Computed values

When neutral interstitial H (Hᵢ) in MnHf₂Ba₃O₉ (P3̄m1) (vs. pure elements, 30 atoms/cell) is calculated with OFR2 (remark: doubtful: it includes the strain energy of another functional's geometry), the formation energy is 0.80 eV.

When a neutral Ta-site vacancy (V_Ta) (15-fold site) in Cr₃Ta₄ (P6/mmm) (28-atom cell, Cr-rich growth conditions) is calculated with HSE (remark: doubtful: it includes the strain energy of another functional's geometry), the formation energy is 5.66 eV.

We ran r²SCAN on a neutral Cu antisite on the Sn site (Cu_Sn) in a sheet of SnCu₂Br₆ (vs. pure elements, 36 atoms/cell) and found that its formation energy is 2.41 eV.

When a neutral Ta-site vacancy (V_Ta) (site 1 of 3) in MoTa₅ (P4/mmm) (24-atom cell, Mo-rich growth conditions) is calculated with HSE (remark: doubtful: it includes the strain energy of another functional's geometry), the formation energy is 3.30 eV.

When a neutral Hf-site vacancy (V_Hf) (next to 6 N) in NbHfCN (P3m1) (vs. pure elements, 32 atoms/cell) is calculated with LAK (remark: doubtful: it includes the strain energy of another functional's geometry), the formation energy is 2.97 eV.

When a neutral Pt interstitial in Y4PtGa3 (P1) (32-atom cell, from the pure elements) is calculated with MS-B86bl (remark: doubtful: it includes the strain energy of another functional's geometry), the formation energy is 0.03 eV.

When a neutral Sb antisite on the Pd site (Sb_Pd) in Sn₄Pd₂Sb (R3̄m) (vs. pure elements, 28 atoms/cell) is calculated with GGA-PBEsol, the formation energy is 1.89 eV.

We ran MS-PBEl on a neutral Ag vacancy in Ti2AgAl3 (R-3m) (24-atom cell, from the pure elements) (remark: doubtful: it includes the strain energy of another functional's geometry) and found that its formation energy is 0.94 eV.

We ran WC on a neutral Cd antisite on the Te site (Cd_Te) (next to 4 Cd) in ordered Cd₀.₇₅Zn₀.₂₅Se₀.₅Te₀.₅ (Pmm2) (vs. pure elements, 32 atoms/cell) (remark: doubtful: it includes the strain energy of another functional's geometry) and found that its formation energy is 2.49 eV.

When a neutral Si antisite on the Ge site (Si_Ge) in GeSi₈C (Cm) (vs. pure elements, 60 atoms/cell) is calculated with PET-OMAD-S (machine-learned potential), the formation energy is -0.07 eV.

When a neutral Al-site vacancy (V_Al) (site 1 of 2) in Al₄Ga₃N₇ (C2/m) (vs. pure elements, 42 atoms/cell) is calculated with GGA-PBEsol (remark: doubtful), the formation energy is 7.14 eV.

We ran r2SCAN+rVV10 on a neutral S-site vacancy (V_S) (site 1 of 3) in ordered SnS₁.₂Se₀.₈ (P3̄m1) (vs. pure elements, 45 atoms/cell) and found that its formation energy is 1.75 eV.

When a neutral P-site vacancy (V_P) in PBr₅ (Pbcm) (48-atom cell, Br-rich growth conditions) is calculated with optB86b-vdW (remark: doubtful: it includes the strain energy of another functional's geometry), the formation energy is -1.05 eV.

When a neutral As-site vacancy (V_As) in La₂AsSe (Pmmn) (vs. pure elements, 32 atoms/cell) is calculated with PET-OMat-S (machine-learned potential), the formation energy is 3.95 eV.

When a neutral Y-site vacancy (V_Y) in AlAgY (P31m) (vs. pure elements, 54 atoms/cell) is calculated with r²SCAN, the formation energy is 2.93 eV.

When a neutral Se antisite on the S site (Se_S) (site 1 of 3) in ordered Hg₀.₄Zn₀.₆S₀.₆Se₀.₄ (R3m) (vs. pure elements, 40 atoms/cell) is calculated with optPBE-vdW, the formation energy is 0.24 eV.

We ran WC on a neutral Nb vacancy (site 4 of 4) in Ta4Nb4AsP7 (Cm) (32-atom cell, from the pure elements) (remark: doubtful: it includes the strain energy of another functional's geometry) and found that its formation energy is 4.76 eV.

When a neutral Se-site vacancy (V_Se) (site 4 of 4) in Cr₅KSe₈ (C2/m) (vs. pure elements, 28 atoms/cell) is calculated with MACE-MPA-0 (machine-learned potential), the formation energy is 2.10 eV.

We ran PET-MAD-S 1.6 (machine-learned potential) on a neutral Zn-site vacancy (V_Zn) in AlZn₂BaGe (I4mm) (vs. pure elements, 25 atoms/cell) and found that its formation energy is 0.91 eV.

When a neutral Se antisite on the Mn site (Se_Mn) in Mn₂ZrLiSe₆ (P3̄m1) (vs. pure elements, 30 atoms/cell) is calculated with SevenNet-l3i5 (machine-learned potential) (remark: doubtful: it includes the strain energy of another functional's geometry), the formation energy is 2.01 eV.

We ran GGA-PBEsol on a neutral Cr vacancy (8-fold site) in Cr3Al4 (I4/mmm) (35-atom cell, Cr-rich) and found that its formation energy is 0.96 eV.

We ran PET-OMat-S (machine-learned potential) on a neutral Ga vacancy (site 3 of 4) in Ga2Al2N3As (P1) (32-atom cell, from the pure elements) and found that its formation energy is -0.15 eV.

When a neutral Sb antisite on the Se site (Sb_Se) in Cu₂AgSbSe₄ (I4̄2m) (vs. pure elements, 32 atoms/cell) is calculated with r2SCAN+SOC (remark: doubtful: it includes the strain energy of another functional's geometry), the formation energy is 0.90 eV.

We ran OFR2 on a neutral Al antisite on the Mg site (Al_Mg) in AlInMg (I4mm) (vs. pure elements, 27 atoms/cell) (remark: doubtful: it includes the strain energy of another functional's geometry) and found that its formation energy is 0.39 eV.